DFT results

## Ru2Si3Ge (Pn-3m, #224)
MACE-MPA-0 (machine-learned potential) results
remark: without LO-TO splitting
highest zone-center phonon frequency: 296 cm⁻¹

## IrRh2Fe3Co2 (Fmmm)
MACE-MPA-0 (machine-learned potential) results
remark: without LO-TO splitting
highest zone-center phonon frequency: 222 cm⁻¹